First-principles data

K2Pb2TeS2 [C2/m, monoclinic] by hybrid DFT (HSE06) -> calculated Eg 1.46 eV